r2SCAN meta-GGA run on C3S2TeY6 (C2/m, #12) finished: shortest Y–C bond length = 2.46 Å, shortest Y–S bond length = 2.84 Å, shortest Y–Te bond length = 2.99 Å
r2SCAN meta-GGA run on Li2S4SiSn (Cm, #8) finished: shortest Si–S bond length = 2.12 Å, shortest Li–S bond length = 2.46 Å, shortest Sn–S bond length = 2.66 Å
r2SCAN meta-GGA run on intermetallic Y2Au2Al (P4/mbm, #127) finished: nearest-neighbour Au–Au distance = 2.86 Å, shortest Y–Au bond length = 2.87 Å, shortest Au–Al bond length = 2.97 Å
r2SCAN+rVV10 run on La4As2S9 (Pbcn) finished: shortest As–S bond length = 2.24 Å, shortest La–S bond length = 2.86 Å
r2SCAN meta-GGA run on intermetallic ZrTa4Ir5 (P4/mmm, #123) finished: shortest Ta–Ir bond length = 2.74 Å, shortest Zr–Ir bond length = 2.90 Å
r2SCAN meta-GGA run on Cs2RbAu3 (P4/mmm) finished: shortest Rb–Au bond length = 3.55 Å, shortest Cs–Au bond length = 3.69 Å
r2SCAN meta-GGA run on Ba3Pd2Ga2 (Immm) finished: nearest-neighbour Ga–Ga distance = 2.52 Å, shortest Pd–Ga bond length = 2.58 Å, shortest Ba–Pd bond length = 3.26 Å
r2SCAN meta-GGA run on intermetallic Ag2AuZn8 (C2/m, #12) finished: nearest-neighbour Zn–Zn distance = 2.47 Å, shortest Au–Zn bond length = 2.58 Å, shortest Ag–Zn bond length = 2.65 Å
r2SCAN meta-GGA run on SrMnPoO6 (P312) finished: shortest Mn–O bond length = 1.90 Å, shortest Po–O bond length = 2.05 Å, shortest Sr–O bond length = 2.54 Å
r2SCAN meta-GGA run on intermetallic Fe2Ir (Cmcm, #63) finished: nearest-neighbour Fe–Fe distance = 2.51 Å, shortest Fe–Ir bond length = 2.57 Å
r2SCAN meta-GGA run on FrZnGaF6 (Imma) finished: shortest Ga–F bond length = 1.87 Å, shortest Zn–F bond length = 1.97 Å, shortest Fr–F bond length = 3.12 Å
r2SCAN meta-GGA run on intermetallic Ba2PdAg3In4 (P-4m2, #115) finished: shortest Ag–In bond length = 2.73 Å, shortest Pd–In bond length = 2.73 Å, shortest Ba–Pd bond length = 3.64 Å
r2SCAN+rVV10 run on Rb2CeCu3Te5 (rubidium cerium copper telluride) (C2/m, #12) finished: shortest Cu–Te bond length = 2.58 Å, nearest-neighbour Cu–Cu distance = 2.64 Å, nearest-neighbour Te–Te distance = 2.93 Å, shortest Ce–Te bond length = 3.16 Å, shortest Rb–Te bond length = 3.63 Å
r2SCAN+rVV10 run on CsCu2TcBr8 (cesium copper technetium bromide) (C2/m, #12) finished: shortest Cu–Br bond length = 2.29 Å, shortest Tc–Br bond length = 2.52 Å, shortest Cs–Br bond length = 3.62 Å
r2SCAN meta-GGA run on Sc3Ag4Zn4 (Immm) finished: nearest-neighbour Zn–Zn distance = 2.49 Å, shortest Ag–Zn bond length = 2.58 Å, shortest Sc–Ag bond length = 2.98 Å, shortest Sc–Zn bond length = 3.01 Å
r2SCAN meta-GGA run on HgPbP14 (mercury lead phosphide) (Pnma, #62) finished: nearest-neighbour P–P distance = 2.19 Å, shortest Hg–P bond length = 2.53 Å, shortest Pb–P bond length = 2.78 Å
r2SCAN meta-GGA run on As3Ca2Cu4Ge (P-4m2, #115) finished: shortest Cu–As bond length = 2.37 Å, shortest Cu–Ge bond length = 2.49 Å, shortest Ca–As bond length = 3.10 Å
r2SCAN+rVV10 run on CrNaPo2 (P-3m1, #164) finished: shortest Cr–Po bond length = 2.86 Å, shortest Na–Po bond length = 3.27 Å
r2SCAN meta-GGA run on intermetallic CoRh2Pt8 (C2/m, #12) finished: nearest-neighbour Pt–Pt distance = 2.70 Å, shortest Co–Pt bond length = 2.71 Å, shortest Rh–Pt bond length = 2.73 Å
r2SCAN+rVV10 run on C7H7NO4S (P2_1/c, #14) finished: shortest C–H bond length = 1.08 Å, shortest O–N bond length = 1.22 Å, nearest-neighbour C–C distance = 1.39 Å, shortest O–S bond length = 1.45 Å
r2SCAN meta-GGA run on intermetallic Mg11Ni4Ga9 (Cmmm, #65) finished: shortest Ni–Ga bond length = 2.36 Å, shortest Mg–Ni bond length = 2.67 Å, shortest Mg–Ga bond length = 2.80 Å
r2SCAN meta-GGA run on intermetallic Pd7AgAu4 (P-1, #2) finished: shortest Pd–Au bond length = 2.80 Å, nearest-neighbour Pd–Pd distance = 2.80 Å, shortest Pd–Ag bond length = 2.81 Å
r2SCAN meta-GGA run on NaBiMgS3 (P21/m) finished: shortest Mg–S bond length = 2.60 Å, shortest Bi–S bond length = 2.76 Å, shortest Na–S bond length = 2.83 Å
r2SCAN+rVV10 run on C12H16Br2 (P21/c) finished: shortest C–H bond length = 1.08 Å, nearest-neighbour C–C distance = 1.40 Å, shortest C–Br bond length = 2.01 Å
r2SCAN meta-GGA run on CaCo2ZnGe2 (calcium cobalt zinc germanide) (P-3m1, #164) finished: shortest Co–Ge bond length = 2.39 Å, shortest Co–Zn bond length = 2.49 Å, shortest Ca–Ge bond length = 3.04 Å
r2SCAN meta-GGA run on YMgPt6 (P4/mmm) finished: shortest Mg–Pt bond length = 2.76 Å, nearest-neighbour Pt–Pt distance = 2.76 Å, shortest Y–Pt bond length = 2.85 Å
r2SCAN+rVV10 run on (H3O)SO3F (Pnma) finished: shortest H–O bond length = 0.99 Å, shortest S–O bond length = 1.44 Å, shortest S–F bond length = 1.58 Å
r2SCAN meta-GGA run on PSiV (C2/m, #12) finished: nearest-neighbour Si–Si distance = 2.42 Å, shortest V–P bond length = 2.45 Å
r2SCAN meta-GGA run on intermetallic Sr2AgAu3 (Cm, #8) finished: shortest Ag–Au bond length = 2.76 Å, nearest-neighbour Au–Au distance = 2.80 Å, shortest Sr–Ag bond length = 3.27 Å, shortest Sr–Au bond length = 3.27 Å
r2SCAN meta-GGA run on intermetallic Ba2Pd5In4 (Fmmm, #69) finished: shortest Pd–In bond length = 2.69 Å, shortest Ba–In bond length = 3.50 Å
r2SCAN+rVV10 run on C4H2Cl2N2 (P21/c) finished: shortest C–H bond length = 1.08 Å, shortest C–N bond length = 1.32 Å, shortest C–Cl bond length = 1.73 Å
r2SCAN meta-GGA run on intermetallic La3Au2Al7 (R-3m, #166) finished: shortest Au–Al bond length = 2.66 Å, nearest-neighbour Al–Al distance = 2.78 Å, shortest La–Au bond length = 3.30 Å, shortest La–Al bond length = 3.32 Å